{"formula": "Ta(HI)(NH) adsorbate on an ε-TaN(10-11) slab with N termination", "xc": "rev-vdW-DF2", "shortest bond from adsorbate Ta to surface N [Å]": 2.04, "shortest bond from adsorbate Ta to surface Ta [Å]": 2.75, "shortest bond from adsorbate N to surface Ta [Å]": 2.15, "Ta-I bond length within the adsorbate [Å]": 2.80, "I-H bond length within the adsorbate [Å]": 1.76, "Ta-N bond length within the adsorbate [Å]": 2.03}